Computed values

According to PET-OMat-S (machine-learned potential), the indium yttrium aluminum nitride In$_2$YAl$_3$N$_6$ (Cm, No. 8) (biaxially strained by +0.5% in the (001) plane) has an energy difference ΔE with respect to the unstrained lattice of 0.537 meV/atom and an average in-plane stress (σ$_{xx}$ + σ$_{yy}$)/2 (tensile > 0) of 1.268 GPa.
According to DFT (PBE), SiO$_2$ (C2, No. 5) (biaxially strained by -1.5% in the (001) plane) has an energy difference ΔE with respect to the unstrained lattice of 3.125 meV/atom and an average in-plane stress (σ$_{xx}$ + σ$_{yy}$)/2 (tensile > 0) of -1.721 GPa.
At the PET-OMat-S (machine-learned potential) level, SiGe5N8 (Pm) (+0.8% biaxial strain in the (001) plane) shows an energy difference ΔE with respect to the unstrained lattice of 1.675 meV/atom and an average in-plane stress (σ$_{xx}$ + σ$_{yy}$)/2 (tensile > 0) of 2.717 GPa.
At the PET-OMAD-S (machine-learned potential) level, intermetallic PdAu$_2$In$_3$ (Cmmm, No. 65) (biaxially strained by -3% in the (100) plane) (remark: doubtful: it relaxed to a cell whose proportions differ from the given one's by over 8%) shows an energy difference ΔE with respect to the unstrained lattice of 13.68 meV/atom and an average in-plane stress (σ$_{xx}$ + σ$_{yy}$)/2 (tensile > 0) of -3.833 GPa.
At the PET-OMat-S (machine-learned potential) level, NiPt$_3$Ge$_2$Si$_2$ (Pm, No. 6) (+1.2% axial strain in the [001] direction) shows an energy difference ΔE with respect to the unstrained lattice of 0.856 meV/atom and a tension-positive uniaxial stress of 1.416 GPa.
At the GFN1-xTB (tight binding) level, InGa2N3 (Cm) (+3% biaxial strain in the (001) plane) shows an energy difference ΔE with respect to the unstrained lattice of 13.56 meV/atom and an average in-plane stress (σ$_{xx}$ + σ$_{yy}$)/2 (tensile > 0) of 4.842 GPa.
At the PET-OMAD-S (machine-learned potential) level, intermetallic SrIn$_2$ (P6$_3$/mmc, No. 194) (+2% axial strain in the [1$\bar{1}$00] direction) shows an energy difference ΔE with respect to the unstrained lattice of 1.940 meV/atom and a tension-positive uniaxial stress of 1.094 GPa.
According to PET-OMAD-S (machine-learned potential), Na6S5O (P31m) (+3.6% biaxial strain in the (0001) plane, other dimensions held) has an energy difference ΔE with respect to the unstrained lattice of 10.54 meV/atom and an average in-plane stress (σ$_{xx}$ + σ$_{yy}$)/2 (tensile > 0) of 2.038 GPa.
According to DFT (PBE), orthorhombic MgSiN2 (Pna21) (-2% uniaxial strain along [100]) has an energy difference ΔE with respect to the unstrained lattice of 3.341 meV/atom and a tension-positive uniaxial stress of -4.745 GPa.
According to DFT (PBEsol), Bi$_2$O$_2$Se (I4/mmm, No. 139) (-1.5% axial strain in the [001] direction) has an energy difference ΔE with respect to the unstrained lattice of 1.553 meV/atom and a tension-positive uniaxial stress of -1.659 GPa.
At the MEAM (force field) level, Mn2Fe2Co (Cm) (+2.4% biaxial strain in the (001) plane) shows an energy difference ΔE with respect to the unstrained lattice of 6.879 meV/atom and an average in-plane stress (σ$_{xx}$ + σ$_{yy}$)/2 (tensile > 0) of 3.438 GPa.
At the MACE-MPA-0+D3(BJ) (machine-learned potential) level, GaIn$_3$P$_3$As (R3m, No. 160) (biaxially strained by +1% in the (0001) plane) shows an energy difference ΔE with respect to the unstrained lattice of 2.025 meV/atom and an average in-plane stress (σ$_{xx}$ + σ$_{yy}$)/2 (tensile > 0) of 1.278 GPa.
According to PBE+D4, InGaN2 (P-4m2) (+1% biaxial strain in the (001) plane) has an energy difference ΔE with respect to the unstrained lattice of 1.340 meV/atom and an average in-plane stress (σ$_{xx}$ + σ$_{yy}$)/2 (tensile > 0) of 1.752 GPa.
At the CHGNet 0.3.0 (machine-learned potential) level, Al$_2$NP (R3m, No. 160) (biaxially strained by +0.75% in the (0001) plane) (remark: doubtful: it relaxed to a cell whose proportions differ from the given one's by over 8%) shows an energy difference ΔE with respect to the unstrained lattice of 0.804 meV/atom and an average in-plane stress (σ$_{xx}$ + σ$_{yy}$)/2 (tensile > 0) of 1.143 GPa.
According to DFT (PBE), CaNa$_2$OF$_2$ (P4/mmm, No. 123) (biaxially strained by +1% in the (001) plane) has an energy difference ΔE with respect to the unstrained lattice of 0.954 meV/atom and an average in-plane stress (σ$_{xx}$ + σ$_{yy}$)/2 (tensile > 0) of 0.847 GPa.
At the DFT (PBE) level, In$_4$AsPSb$_2$ (Pm, No. 6) (+1% axial strain in the [100] direction) shows an energy difference ΔE with respect to the unstrained lattice of 0.407 meV/atom and a tension-positive uniaxial stress of 0.415 GPa.